Compound & Space group & Case & Method & Remark & Result & experiment \\
\hline
Ir8Ga & I4/mmm, no. 139 & - & r2SCAN & - & D_calc 20.68 g/cc; ⟨d_NN⟩ 2.685 angstrom; lattice parameter a 8.166 angstrom; cell length c 3.871 angstrom; mean bond length between the Ir site and its 12 nearest neighbours 2.725 angstrom & - \\
Ti3RuCoCu & I4/mmm, no. 139 & +0.75% biaxial strain in the (001) plane & r2SCAN & - & electronic density of states near the Fermi level (within about 0.4 eV) 0.757 states/eV per atom; spin polarisation near the Fermi level 20.35 %; highest spin magnetic moment among all atomic sites 1.452 μ_B; strain energy 0.943 meV per atom; mean biaxial stress (tension positive) 1.545 GPa & - \\
Ta3TiW2Pt2 & I4mm, no. 107 & - & EAM (force field) & - & C44 97.87 GPa; isotropic Poisson ratio (VRH) 0.344; longitudinal acoustic velocity (polycrystalline average) 4.197 km s⁻¹; v_t (polycrystal) 2.047 km s⁻¹; θ_D^el 266.4 K & - \\
Pd2Pt4Ge3 & Amm2, no. 38 & +2% uniaxial strain along [010] & r2SCAN & - & mean atomic volume 15.4 Å³/atom & - \\
rhodochrosite (MnCO3) & R-3c, no. 167 & -1% uniaxial strain along [0001] & MACE-MPA-0 (machine-learned potential) & - & strain energy 0.353 meV per atom; uniaxial tensile stress (negative in compression) -1.029 GPa & - \\
Cu3Ag2Sn & Amm2, no. 38 & +3.6% uniaxial strain along [100] & WC & - & electronic density of states near the Fermi level (within about 0.2 eV) 0.283 states/eV per atom & - \\
Sc5Ag4Sn & P4/mmm, no. 123 & - & LDA & doubtful: the average over energy may be far from the value at the Fermi level itself, and can even change the other way & electronic density of states near the Fermi level (within about 0.2 eV) 0.917 states/eV per atom & - \\
Cd5SSeTe3 & Cm, no. 8 & - & BEEF-vdW & - & m_e* 0.06 m_0 & - \\
NbMo & C2/m & - & vdW-DF & - & electronic density of states near the Fermi level (within about 0.2 eV) 0.682 states/eV per atom & - \\
VTa8 & I4/mmm, no. 139 & - & PET-OMat-S (machine-learned potential) & - & bulk modulus B 186 GPa & - \\
V2N & I41/amd, no. 141 & - & r2SCAN & - & heat of formation -0.96 eV/atom & V2N (P-31m): formation enthalpy = -264.5 kJ/mol (298 K) \\
CsSnI2Br & Pmmm, no. 47 & - & PBEsol+D3(BJ) & - & hole eff. mass (directional harmonic avg.) 0.242 m_0 & - \\
Au2ScInS4 & P2221 & - & MACE-MPA-0 (machine-learned potential) & without LO-TO splitting & highest Γ-point phonon frequency 347 cm^-1 & - \\
Mg4SSe2Te & C222, no. 21 & +0.8% uniaxial strain along [001] & HSE06 & - & theoretical VBM–CBM gap 3.20 eV & - \\
RbKSc2Sb2O & I4mm, no. 107 & - & BEEF-vdW & - & mean atomic volume 28.1 Å³/atom & - \\
GaSCl & R3m & on the lattice of AlSCl & r²SCAN+D3(BJ) & - & C33 37.35 GPa; C44 6.60 GPa; isotropic Poisson ratio (VRH) 0.276 & - \\